DFT results

| formula | space group | case | functional | remark | result |
|---|---|---|---|---|---|
| NiAl | Pm-3m | O migration by the interstitial mechanism, under 1 bar of O2, as if the solution stayed dilute and no compound formed | RPBE + harmonic transition-state theory on rescaled r2SCAN geometries and vibrations | not checked against measurements; rough, as the barrier is comparable to kT; beyond the dilute limit, so only a formal value | log10 permeability in atoms/(m·s) at 100 °C 19.4; log10 permeability in atoms/(m·s) at 400 °C 18.6 |
| HfO2, tetragonal, S.G. P42/nmc, 75% of cation sites occupied by Zr | - | stress-free, Zr24Hf8O64 SQS supercell, one configuration | r2SCAN+rVV10 | this method missed its lab check | ⟨ε^S⟩, static relative permittivity 53.4; lowest principal static dielectric constant at constant strain 17.9; intermediate principal clamped static permittivity ε^S 70.4; largest principal static dielectric constant at fixed strain 72.1 |
| NiCp2 adsorbed on Ni/Si-terminated NiSi(111) precovered with 2.6 Si per nm² | - | slab area 1.54 × 10⁻¹⁴ cm² per cell | RPBE//rev-vdW-DF2 | the same calculation in rev-vdW-DF2 missed its lab check on clean surfaces | adsorption energy E_ads (negative = bound) -0.44 eV; weakening of adsorption relative to the clean surface (positive if weaker) 0.23 eV |
| monoclinic hafnium dioxide | P2_1/c | Si_Hf–Sn_Hf pair, charge -2, atom: O with 1 Si at 1.66 Å, 1 Hf at 2.10 Å and 1 Sn at 2.42 Å, 1.7 Å from the defect | HSE06 ΔSCF on r2SCAN geometries | such values missed their lab check | ΔE_B(O 1s) relative to the same site in the perfect lattice -0.06 eV; O 1s XPS chemical shift vs. the mean of all oxygen sites in the defect-free crystal -0.32 eV |
| copper adatom on the aluminum/copper-terminated (20-1) face of CuAl (C2/m) | - | ideal cut, cell with β = 125° | RPBE + transition-state theory with r2SCAN vibrations | the same calculation in r2SCAN missed its lab check on pure metals' adatoms; a lower form of the defect may exist; another, rearranged cut of this plane is lower; this ideal face wouldn't be stable in equilibrium | base-10 logarithm of the defect diffusion coefficient (cm²/s) parallel to [0-10] at 300 °C -9.7 |
| HfO2, tetragonal, S.G. P42/nmc, 3.12% of cation sites occupied by Ti | - | stress-free, Hf31TiO64 SQS supercell, one configuration | r2SCAN+rVV10 | not checked against measurements | average high-frequency dielectric constant ε_∞ 4.81 |
| CH3CHNCH3* on Al-terminated RuAl(100) | - | - | optB88-vdW//rev-vdW-DF2 | the same calculation in rev-vdW-DF2 missed its lab check on binding energies | harmonic ΔG_ads at 200 °C, 10 Pa -0.17 eV; harmonic ΔG_ads at 300 °C, 10 Pa 0.11 eV; harmonic ΔG_ads at 400 °C, 10 Pa 0.39 eV |
| reaction CrO2Cl2(g) + SiH4(g) → CrO2(SiH3)Cl(g) + HCl(g) | - | - | transition-state theory with Eckart tunneling on ωB97M-V//ωB97X-D3(BJ) | not checked against measurements; a lower saddle may exist | log10 k at 100 °C (high-pressure limit, k in cm³ molecule⁻¹ s⁻¹) -35.0; log10 k at 200 °C (high-pressure limit, k in cm³ molecule⁻¹ s⁻¹) -30.4; log10 k at 300 °C (high-pressure limit, k in cm³ molecule⁻¹ s⁻¹) -27.3; log10 k at 400 °C (high-pressure limit, k in cm³ molecule⁻¹ s⁻¹) -25.1 |